{"compound": "wurtzite GaN", "system": "F–S defect pair (F_{N}–S_{N})", "method": "r²SCAN", "relative energy of the most stable configuration found at 4.5 Å separation (q = +3, closest pair set to zero) [eV]": -0.24}
{"compound": "argutite (GeO2)", "system": "As–Ga defect pair (As_{Ge}–Ga_{Ge})", "method": "r²SCAN", "relative energy of the most stable configuration found at 4.41 Å separation (q = 0, closest pair set to zero) [eV]": 0.24}
{"compound": "4H-SiC", "system": "pair made of a substitutional Be impurity at the Si site and a substitutional vanadium impurity at the Si site", "method": "r²SCAN", "relative energy of the most stable configuration found at 4.36 Å separation (q = -1, closest pair set to zero) [eV]": 0.53}
{"compound": "diamond-cubic Ge", "space_group": "Fd-3m, cubic", "system": "Sb–Sb defect pair (Sb_{Ge}–Sb_{Ge})", "method": "r²SCAN", "relative energy of the most stable configuration found at 4.01 Å separation (q = +2, closest pair set to zero) [eV]": -0.18, "relative energy of the most stable configuration found at 4.71 Å separation (q = +2, closest pair set to zero) [eV]": -0.23, "relative energy of the most stable configuration found at 5.68 Å separation (q = +2, closest pair set to zero) [eV]": -0.25}
{"compound": "wurtzite AlN", "space_group": "P63mc, hexagonal", "system": "Li–Ti defect pair (Li_{Al}–Ti_{Al})", "method": "r²SCAN", "relative energy of the most stable configuration found at 4.37 Å separation (q = -1, closest pair set to zero) [eV]": 0.49}
{"compound": "2H-WSe2", "system": "Nb–vacancy defect pair (Nb_{W}–V_{Se})", "method": "r²SCAN", "relative energy of the most stable configuration found at 4.14 Å separation (q = -1, closest pair set to zero) [eV]": 0.03, "relative energy of the most stable configuration found at 4.81 Å separation (q = -1, closest pair set to zero) [eV]": 0.09, "relative energy of the most stable configuration found at 5.28 Å separation (q = -1, closest pair set to zero) [eV]": 0.03}
{"compound": "monoclinic ZrO2", "space_group": "P21/c, monoclinic", "system": "F–Sr defect pair (F_{O}–Sr_{Zr})", "method": "r²SCAN", "relative energy of the most stable configuration found at 3.61 Å separation (q = -1, closest pair set to zero) [eV]": 0.48, "relative energy of the most stable configuration found at 3.75 Å separation (q = -1, closest pair set to zero) [eV]": 0.57, "relative energy of the most stable configuration found at 3.96 Å separation (q = -1, closest pair set to zero) [eV]": 0.52, "relative energy of the most stable configuration found at 4.31 Å separation (q = -1, closest pair set to zero) [eV]": 0.54, "relative energy of the most stable configuration found at 4.57 Å separation (q = -1, closest pair set to zero) [eV]": 0.54, "relative energy of the most stable configuration found at 4.81 Å separation (q = -1, closest pair set to zero) [eV]": 0.48}
{"compound": "diamond cubic Si", "space_group": "Fd-3m", "system": "P on Si's site next to a vacancy of Si", "method": "r²SCAN", "relative energy of the most stable configuration found at 3.85 Å separation (q = +1, closest pair set to zero) [eV]": 0.68, "relative energy of the most stable configuration found at 4.52 Å separation (q = +1, closest pair set to zero) [eV]": 0.77, "relative energy of the most stable configuration found at 5.45 Å separation (q = +1, closest pair set to zero) [eV]": 0.77}
{"compound": "baddeleyite-type HfO2", "system": "C–Sr defect pair (C_{O}–Sr_{Hf})", "method": "r²SCAN", "relative energy of the most stable configuration found at 3.84 Å separation (q = -4, closest pair set to zero) [eV]": -1.07, "relative energy of the most stable configuration found at 4.02 Å separation (q = -4, closest pair set to zero) [eV]": -0.90, "relative energy of the most stable configuration found at 4.24 Å separation (q = -4, closest pair set to zero) [eV]": -0.88, "relative energy of the most stable configuration found at 4.36 Å separation (q = -4, closest pair set to zero) [eV]": -0.96, "relative energy of the most stable configuration found at 4.45 Å separation (q = -4, closest pair set to zero) [eV]": -0.86, "relative energy of the most stable configuration found at 4.49 Å separation (q = -4, closest pair set to zero) [eV]": -0.61}
{"compound": "InGaZnO4", "space_group": "P2/m, monoclinic", "system": "F–Li defect pair (F_{O}–Li_{Zn}), ordered mixed crystal", "method": "r²SCAN", "relative energy of the most stable configuration found at 3.85 Å separation (q = 0, closest pair set to zero) [eV]": 0.41, "relative energy of the most stable configuration found at 4.44 Å separation (q = 0, closest pair set to zero) [eV]": 0.35, "relative energy of the most stable configuration found at 4.95 Å separation (q = 0, closest pair set to zero) [eV]": 0.32}
{"compound": "zinc blende GaAs", "space_group": "F-43m, cubic", "system": "Si–Zn defect pair (Si_{Ga}–Zn_{Ga})", "method": "r²SCAN", "relative energy of the most stable configuration found at 5.67 Å separation (q = 0, closest pair set to zero) [eV]": 0.09}
{"compound": "zinc blende BAs", "system": "As–vacancy defect pair (As_{B}–V_{B})", "method": "r²SCAN", "relative energy of the most stable configuration found at 4.78 Å separation (q = -1, closest pair set to zero) [eV]": 1.15}
{"compound": "CuAu-I ordered InGaAs2", "space_group": "P-4m2", "system": "Si on Ga's site next to Zn on Ga's site, an ordered alloy", "method": "r²SCAN", "relative energy of the most stable configuration found at 5.87 Å separation (q = 0, closest pair set to zero) [eV]": 0.09, "relative energy of the most stable configuration found at 5.92 Å separation (q = 0, closest pair set to zero) [eV]": 0.11}
{"compound": "2H-MoS2", "space_group": "P63/mmc, hexagonal", "system": "O–vacancy defect pair (O_{S}–V_{Mo})", "method": "r²SCAN", "relative energy of the most stable configuration found at 3.98 Å separation (q = 0, closest pair set to zero) [eV]": 0.33, "relative energy of the most stable configuration found at 4.61 Å separation (q = 0, closest pair set to zero) [eV]": 0.29, "relative energy of the most stable configuration found at 5.08 Å separation (q = 0, closest pair set to zero) [eV]": 0.09}
{"compound": "β-Si3N4", "space_group": "P63/m", "system": "Al on Si's site next to C on N's site", "method": "r²SCAN", "relative energy of the most stable configuration found at 3.11 Å separation (q = -2, closest pair set to zero) [eV]": -0.94, "relative energy of the most stable configuration found at 3.3 Å separation (q = -2, closest pair set to zero) [eV]": -0.91, "relative energy of the most stable configuration found at 3.38 Å separation (q = -2, closest pair set to zero) [eV]": -0.89, "relative energy of the most stable configuration found at 3.58 Å separation (q = -2, closest pair set to zero) [eV]": -0.89}
{"compound": "zinc-blende GaP", "space_group": "F-43m", "system": "N on P's site next to Si on Ga's site", "method": "r²SCAN", "relative energy of the most stable configuration found at 4.52 Å separation (q = +1, closest pair set to zero) [eV]": -0.11}